Simulation summary

Task: estimate the LDA result for HfSc₃ (space group P6̄m2).
Answer: atomic volume 21.8 A^3/atom